Simulation summary

We ran r2SCAN molecular dynamics on the recoil ejection of Cl from the surface of initially bare TiN(100), then modified (added Cl: 8.4 per nm²) (kick along the outward normal to the Cl atom, which has 1 Cl-Ti bond to the surface and is outermost, 0.71 nm² cell at 0 K) (remark: not checked against measurements; from the kinematics of one elastic head-on hit from behind, so not a sputtering threshold) and found that its minimum He ion energy to give the threshold recoil is 10.0 eV, its minimum Ne ion energy to give the threshold recoil is 3.94 eV, its minimum Ar ion energy to give the threshold recoil is 3.66 eV, its minimum Kr ion energy to give the threshold recoil is 4.36 eV, its minimum Xe ion energy to give the threshold recoil is 5.45 eV and its minimum electron energy to give the threshold recoil is 55.9 keV. When the recoil ejection of F from the surface of slab of Si(100)-(2×1) with each dimer atom capped by one Cl and 5.1 caps per nm² subsequently exchanged for F (primary knock-on atom F, 0.42 Å deeper than the outermost atom, 1 F–Si bond to the slab, directed along the normal toward vacuum, 1.18 nm² cell, 0 K) is calculated with r2SCAN molecular dynamics (remark: this method missed its lab check on differences between elements' cohesive energies; from the kinematics of one elastic head-on hit from behind, so not a sputtering threshold), the minimum He ion energy to give the threshold recoil is 11.7 eV, the minimum Ne ion energy to give the threshold recoil is 6.75 eV, the minimum Ar ion energy to give the threshold recoil is 7.72 eV, the minimum Kr ion energy to give the threshold recoil is 11.2 eV, the minimum Xe ion energy to give the threshold recoil is 15.3 eV and the minimum electron energy to give the threshold recoil is 55.4 keV. We ran r2SCAN molecular dynamics on the recoil ejection of Cl from the surface of chlorinated monoclinic HfO2(-111), with 2.3 terminal Cl and 6.9 bridging Cl per nm² (PKA: outermost Cl with 1 Cl–Hf bond to the surface, direction: outward normal, cell: 1.31 nm², temperature: 0 K) (remark: not checked against measurements; the fragment may still share charge with the slab where its flight was stopped; from the kinematics of one elastic head-on hit from behind, so not a sputtering threshold) and found that its minimum He ion energy to give the threshold recoil is 14.2 eV, its minimum Ne ion energy to give the threshold recoil is 5.60 eV, its minimum Ar ion energy to give the threshold recoil is 5.20 eV, its minimum Kr ion energy to give the threshold recoil is 6.19 eV, its minimum Xe ion energy to give the threshold recoil is 7.73 eV and its minimum electron energy to give the threshold recoil is 77.7 keV. When the recoil ejection of Au from the surface of pristine gold (111) surface (kick along the outward normal to the Au atom, which has 9 Au-Au bonds to the surface and is outermost, 0.87 nm² cell at 0 K) is calculated with r2SCAN molecular dynamics (remark: this method missed its lab check on differences between elements' cohesive energies; from the kinematics of one elastic head-on hit from behind, so not a sputtering threshold), the minimum He ion energy to give the threshold recoil is 56.3 eV, the minimum Ne ion energy to give the threshold recoil is 13.0 eV, the minimum Ar ion energy to give the threshold recoil is 7.84 eV, the minimum Kr ion energy to give the threshold recoil is 5.25 eV, the minimum Xe ion energy to give the threshold recoil is 4.58 eV and the minimum electron energy to give the threshold recoil is 304 keV. We ran r2SCAN molecular dynamics on the recoil ejection of N from the surface of β-Si3N4(0001) with 6.0 OH and 6.0 NH per nm² (kick along the outward normal to the N atom, which has 3 N-Si bonds to the surface and lies 1.18 Å below the highest atom, 1.50 nm² cell at 0 K) (remark: not checked against measurements; from the kinematics of one elastic head-on hit from behind, so not a sputtering threshold) and found that its minimum He ion energy to give the threshold recoil is 20.0 eV, its minimum Ne ion energy to give the threshold recoil is 14.3 eV, its minimum Ar ion energy to give the threshold recoil is 17.9 eV, its minimum Kr ion energy to give the threshold recoil is 28.1 eV, its minimum Xe ion energy to give the threshold recoil is 39.6 eV and its minimum electron energy to give the threshold recoil is 81.6 keV. We ran r2SCAN molecular dynamics on the recoil ejection of Cu from the surface of pristine copper (110) surface (kick 25° from the outward normal at a random open azimuth to the Cu atom, which has 7 Cu-Cu bonds to the surface and is outermost, 0.72 nm² cell at 0 K) (remark: this method missed its lab check on differences between elements' cohesive energies; from the kinematics of one elastic head-on hit from behind, so not a sputtering threshold) and found that its minimum He ion energy to give the threshold recoil is 28.8 eV, its minimum Ne ion energy to give the threshold recoil is 8.79 eV, its minimum Ar ion energy to give the threshold recoil is 6.78 eV, its minimum Kr ion energy to give the threshold recoil is 6.55 eV, its minimum Xe ion energy to give the threshold recoil is 7.31 eV and its minimum electron energy to give the threshold recoil is 161 keV. When the recoil ejection of P from the surface of pristine GaP(110) (P atom 0.01 Å below the topmost atom, with 3 P-Ga bonds to the surface, recoil along the outward surface normal, 1.25 nm² cell, 0 K) is calculated with r2SCAN molecular dynamics (remark: not checked against measurements; from the kinematics of one elastic head-on hit from behind, so not a sputtering threshold), the minimum He ion energy to give the threshold recoil is 19.1 eV, the minimum Ne ion energy to give the threshold recoil is 8.09 eV, the minimum Ar ion energy to give the threshold recoil is 7.86 eV, the minimum Kr ion energy to give the threshold recoil is 9.81 eV, the minimum Xe ion energy to give the threshold recoil is 12.5 eV and the minimum electron energy to give the threshold recoil is 99.5 keV.